First-principles data

GaN(10-10) with a V2H overlayer was studied in r2SCAN with HSE06 band edges (remark: this method failed its lab check), where its Schottky barrier to the conduction band equals 0.79 eV and its Schottky barrier to the valence band equals 2.36 eV.

Within r2SCAN+rVV10, ZrO2(110) (P21/c) on top of Ba3W2O9(11-20) (R-3c) is found to have a work of separation (WoS) of 0.85 J/m2, a minimum interfacial distance of 2.14 angstrom and a dipole potential step across the interface of 1.68 eV.